Calculated properties

Al2Te2S [P2_1/c, #14] by r2SCAN+rVV10 -> volume per atom 31 Å3/atom
ScMnCoSi2 [P4/nmm] by r2SCAN (remark: the magnetic order is undecided) -> site magnetic moment (max.) 2.33 Bohr magnetons, saturation magnetic polarisation J_s 0.35 T, abs((N_↑ − N_↓)/(N_↑ + N_↓)) at E_F 2 %, ferromagnetic stabilization energy relative to the lowest competing magnetic order 1 meV per magnetic atom